DFT results

| Compound | Space group | Case | Theory | Result |
|---|---|---|---|---|
| GaLaSrO4 | No. 107 | +0.5% biaxial strain in the (110) plane | PBEsol | calculated E_gap 3.26 eV |
| GaScO3 | No. 155 | - | PBEsol | single-crystal elastic constant C33 289.4 GPa; single-crystal elastic constant C44 78.36 GPa; isotropic Poisson ratio (VRH) 0.317; speed of sound (longitudinal, polycrystalline) 7.860 km s⁻¹; isotropic aggregate VS 4.068 km s⁻¹; Debye temperature (elastic) 616.3 K |